At the rev-vdW-DF2 on r2SCAN+rVV10 geometries level, one Y atom on free-standing monolayer 1T-HfSe2 with two Se vacancies, one in each face and as close as they can be (remark: not checked against measurements; may not be converged; the empty opening is metastable) shows an out-of-plane migration barrier through the layer from the landing site of 1.03 eV and a ΔE‡ for passage through the sheet from the most stable site of 1.03 eV.

At the rev-vdW-DF2 on r2SCAN+rVV10 geometries level, a single Fe adatom on free-standing monolayer h-BN with an H-terminated six-atom ring vacancy (6 rim atoms, one H each) (remark: not checked against measurements; assumes that the spin changes freely) shows an out-of-plane migration barrier through the layer from the landing site of 0.22 eV.

At the r2SCAN+rVV10 level, isolated Zn atom on free-standing monolayer octahedral (1T) PtSe2 with one Pt site vacant (remark: not checked against measurements; may not be converged; a trap on the path costs more to leave; from below, a trap on the path costs more to leave; the highest hop lies on one face, not in the crossing; leaving the opening costs more; this method shows no barrier at that structure) shows a penetration barrier from above, relative to the landing site of -0.06 eV.

According to r2SCAN+rVV10, one Pb atom on free-standing monolayer GaSe with one Se vacancy in the upper face (remark: not checked against measurements; from below, a trap on the path costs more to leave; assumes that the spin changes freely) has a penetration barrier from above, relative to the landing site of 2.75 eV and a through-sheet diffusion barrier from below, starting at the landing site of 1.29 eV.

According to rev-vdW-DF2 on r2SCAN+rVV10 geometries, one Zr atom on free-standing monolayer 1T-PtSe2 with one Pt vacancy (remark: not checked against measurements; may not be converged; the atom pulls one of the sheet's from its place; from below, a trap on the path costs more to leave; leaving the opening costs more) has a penetration barrier from above, relative to the landing site of 5.52 eV and a through-sheet diffusion barrier from below, starting at the landing site of 0.77 eV.

At the rev-vdW-DF2 on r2SCAN+rVV10 geometries level, one Sc atom on substrate-free monolayer 1H-WSe2 with a W-centred vacancy complex that includes all six Se neighbours, three from each face (remark: not checked against measurements; the empty opening is metastable; leaving the opening costs more; this method shows no barrier at that structure) shows an out-of-plane migration barrier through the layer from the landing site of -0.02 eV.

At the HSE06+rVV10 on r2SCAN+rVV10 geometries level, Cd adatom on free-standing O-doped 1H-WS2 monolayer (one upper-face S replaced by O) (remark: not checked against measurements) shows a penetration barrier from above, relative to the landing site of 8.05 eV and a through-sheet diffusion barrier from below, starting at the landing site of 7.91 eV.

At the HSE06+rVV10 on r2SCAN+rVV10 geometries level, one Sr atom on a perfect, vacancy-free 1T-HfS2 ML sheet (freestanding) (remark: not checked against measurements; may not be converged; assumes that the spin changes freely) shows an out-of-plane migration barrier through the layer from the landing site of 6.19 eV.

According to rev-vdW-DF2 on r2SCAN+rVV10 geometries, one calcium atom on an unsupported 1T-HfSe2 monolayer with two selenium vacancies, one on each side, at the closest possible distance (remark: not checked against measurements; may not be converged; the empty opening is metastable; assumes that the spin changes freely) has an out-of-plane migration barrier through the layer from the landing site of 1.26 eV.

At the HSE06+rVV10 on r2SCAN+rVV10 geometries level, a single Pt atom on unsupported pristine trigonal-prismatic (1H) monolayer WSe2 at 6% equibiaxial tensile strain (remark: not checked against measurements; a trap on the path costs more to leave) shows an out-of-plane migration barrier through the layer from the landing site of 1.00 eV.

According to rev-vdW-DF2 on r2SCAN+rVV10 geometries, one Pb atom on free-standing monolayer 1T-HfS2 with two S vacancies, one in each face and as close as they can be (remark: not checked against measurements; assumes that the spin changes freely) has an out-of-plane migration barrier through the layer from the landing site of 1.31 eV.

At the HSE06-D3(BJ) on r2SCAN+rVV10 geometries level, one Br atom on free-standing graphene with a divacancy (remark: r2SCAN+rVV10 missed the one such barrier measured; bonds of the sheet break open; the atom probably desorbs more easily than it passes; partly strain, at r2SCAN+rVV10's lattice constant) shows a sheet-crossing barrier E_b referenced to the landing site of 1.74 eV.

At the HSE06+rVV10 on r2SCAN+rVV10 geometries level, one hafnium atom on an unsupported 1T-HfS2 monolayer with two sulfur vacancies, one on each side, at the closest possible distance (remark: not checked against measurements; a trap on the path costs more to leave; assumes that the spin changes freely) shows an out-of-plane migration barrier through the layer from the landing site of 1.92 eV.

According to HSE06+rVV10 on r2SCAN+rVV10 geometries, a single V atom adsorbed on a free-standing 1H-MoS2 monolayer containing one substitutional Nb at one Mo site (remark: not checked against measurements; assumes that the spin changes freely) has an out-of-plane migration barrier through the layer from the landing site of 4.17 eV.

According to RPBE on r2SCAN+rVV10 geometries, one Ti atom on free-standing intact monolayer h-BN under 6% biaxial tension (remark: not checked against measurements; assumes that the spin changes freely) has an out-of-plane migration barrier through the layer from the landing site of 3.15 eV.

At the rev-vdW-DF2 on r2SCAN+rVV10 geometries level, one Cd atom on free-standing monolayer 1T-ZrS2 with two S vacancies, one in each face and as close as they can be (remark: not checked against measurements; the empty opening is metastable) shows an out-of-plane migration barrier through the layer from the landing site of 1.55 eV.

According to rev-vdW-DF2 on r2SCAN+rVV10 geometries, a single Ta atom on unsupported pristine trigonal-prismatic (1H) monolayer WSe2 at 2% equibiaxial tensile strain (remark: not checked against measurements; the top is a crossing of two electronic states; a trap on the path costs more to leave; assumes that the spin changes freely) has an out-of-plane migration barrier through the layer from the landing site of 0.22 eV.

According to HSE06+rVV10 on r2SCAN+rVV10 geometries, Re adatom on free-standing O-doped 1H-WSe2 monolayer (one upper-face Se replaced by O) (remark: not checked against measurements; a trap on the path costs more to leave; leaving the opening costs more) has a through-sheet diffusion barrier from below, starting at the landing site of 1.10 eV.

At the r2SCAN+rVV10 level, individual Cd atom on a free-standing 1H-WSe2 membrane with a defect cut from its upper face by removing one W and three Se atoms bonded to it (remark: not checked against measurements; leaving the opening costs more) shows a penetration barrier from above, relative to the landing site of 0.43 eV and a through-sheet diffusion barrier from below, starting at the landing site of 0.29 eV.

According to r2SCAN+rVV10, one Na atom on free-standing monolayer 1H-MoS2 with two S vacancies, one in each face and as close as they can be, at 6% biaxial tension (remark: not checked against measurements; the highest hop lies on one face, not in the crossing) has an out-of-plane migration barrier through the layer from the landing site of 1.05 eV.

At the rev-vdW-DF2 level, one Cs atom on a free-standing trigonal-prismatic (1H) NbS2 monolayer lacking one S atom in the upper face and the S atom directly beneath it (remark: not checked against measurements) shows an out-of-plane migration barrier through the layer from the landing site of 4.72 eV.

According to r2SCAN+rVV10, one K atom on substrate-free monolayer 1H-MoSe2 with a Mo-centred vacancy complex that includes all six Se neighbours, three from each face (remark: not checked against measurements; the empty opening is metastable; leaving the opening costs more) has an out-of-plane migration barrier through the layer from the landing site of 0.97 eV.

At the HSE06+rVV10 on r2SCAN+rVV10 geometries level, single Ir atom on free-standing monolayer 1H-WS2 with a single W vacancy (remark: not checked against measurements; leaving the opening costs more) shows an out-of-plane migration barrier through the layer from the landing site of 0.19 eV.

According to r2SCAN+rVV10, a single Sc atom on free-standing graphene with a divacancy, 4 rim atoms replaced by N and O in turn (remark: not checked against measurements; leaving the opening costs more) has an out-of-plane migration barrier through the layer from the landing site of 0.71 eV.

At the r2SCAN+rVV10 level, one Pb atom on free-standing monolayer 1H-MoSe2 with a vacancy of one Mo and three of its Se neighbours (cut from the upper face) (remark: not checked against measurements; assumes that the spin changes freely; leaving the opening costs more) shows a penetration barrier from above, relative to the landing site of 1.15 eV and a through-sheet diffusion barrier from below, starting at the landing site of 1.13 eV.

According to r2SCAN+rVV10, individual Cs atom on a free-standing 1H-MoSe2 membrane with a defect cut from its upper face by removing one Mo and three Se atoms bonded to it (remark: not checked against measurements) has a penetration barrier from above, relative to the landing site of 4.12 eV and a through-sheet diffusion barrier from below, starting at the landing site of 4.12 eV.

According to rev-vdW-DF2 on r2SCAN+rVV10 geometries, single Cd atom on S-deficient freestanding monolayer 1T-HfS2, one S atom removed from the top surface (remark: not checked against measurements) has a penetration barrier from above, relative to the landing site of 3.59 eV and a through-sheet diffusion barrier from below, starting at the landing site of 2.78 eV.

According to RPBE on r2SCAN+rVV10 geometries, one Mg atom on a free-standing trigonal-prismatic (1H) MoTe2 monolayer lacking one Te atom in the upper face and the Te atom directly beneath it (remark: not checked against measurements; may not be converged; assumes that the spin changes freely; leaving the opening costs more) has an out-of-plane migration barrier through the layer from the landing site of 0.85 eV.